{"compound": "gas-phase oxidative-addition TS for W(CO)5 + HBr → WHBr(CO)5", "system": "singlet path, step 1 of 2", "method": "ωB97X-D3(BJ)", "scissile Br–H bond distance [angstrom]": 1.67, "Mayer bond order of the Br–H bond broken in the reaction": 0.49, "distance between the W and Br atoms that become bonded in the reaction [angstrom]": 2.72, "W-Br MBO (bond formed on reaction)": 0.51, "distance between the W and H atoms that become bonded in the reaction [angstrom]": 1.86, "W-H MBO (bond formed on reaction)": 0.37}
{"compound": "reactant complex for gas-phase oxidative addition of HBr to CuCl to give CuHBrCl", "system": "singlet", "method": "ωB97X-D3(BJ)", "scissile Br–H bond distance [angstrom]": 1.43, "Mayer bond order of the Br–H bond broken in the reaction": 0.95, "distance between the Cu and Br atoms that become bonded in the reaction [angstrom]": 2.34, "Cu-Br MBO (bond formed on reaction)": 0.52, "distance between the Cu and H atoms that become bonded in the reaction [angstrom]": 2.88, "Cu-H MBO (bond formed on reaction)": 0.00}
{"compound": "gas-phase oxidative-addition TS for RhH(CO)3 + HBr → RhH2Br(CO)3", "system": "singlet path", "method": "ωB97X-D3(BJ)", "Br···H separation in the bond undergoing cleavage [angstrom]": 1.67, "Mayer bond order of the scissile bromine–hydrogen bond": 0.50, "interatomic distance R(Rh-Br) of the incipient bond [angstrom]": 2.62, "Mayer bond order of the forming Rh-Br bond": 0.55, "interatomic distance R(Rh-H) of the incipient bond [angstrom]": 1.70, "Mayer bond order of the forming Rh-H bond": 0.41}